First-principles data

r²SCAN run on Cu2Ga2SSe3 in C2 finished: nearest-neighbour bond length d(Cu–S) = 2.27 Å, nearest-neighbour bond length d(Ga–S) = 2.32 Å, nearest-neighbour bond length d(Cu–Se) = 2.41 Å
r2SCAN with HSE06 band edges run on Ba2(BO3)Br in P-3m1, Ba vacancy, site 2d at 1/3 2/3 0.07, in the growth that favours it most (remark: further charges may be stable) finished: formation energy (E_F = E_g/2) = -0.23 eV